{"formula": "aluminum-terminated (110) face of theta-phase CuAl2 after adsorption of one oxygen atom per cell", "case": "cut with its top layer 1.35 Å above the next (Al) layer, termination variant 1, 163 Å² surface cell", "xc": "r2SCAN", "remark": "not checked against measurements", "fraction of reflected electrons that keep their in-plane wavevector": 0.81, "fraction of electrons reflected into another band": 0.23}